Computed values

At the r²SCAN+rVV10 level, a free-standing (010) film of 8 cation layers cut from polar orthorhombic (Pca21) HfO2 (polar axis c, bare) (remark: not checked against measurements; the k-mesh can miss a band edge) shows a bulk-referenced electron affinity (average of the two surfaces) of 2.81 eV. According to r²SCAN+rVV10, a free-standing (110) film of 8 cation layers cut from polar orthorhombic (Pca21) Hf0.5Zr0.5O2 (polar axis c, Hf and Zr in alternate planes, 1×2 cell, bare) (remark: not checked against measurements; the k-mesh can miss a band edge) has a bulk-referenced electron affinity (average of the two surfaces) of 1.57 eV. According to one-shot HSE06 on r²SCAN+rVV10 orbitals and geometries, a free-standing ZrO2 slab (parent phase: monoclinic P21/c, orientation: (-101), cation layers: 8) (with 2 H2O taken up on each face per 35 Å² cell) (remark: not checked against measurements; sensitive to the arrangement of H; the k-mesh can miss a band edge) has a bulk-referenced electron affinity (average of the two surfaces) of 2.00 eV.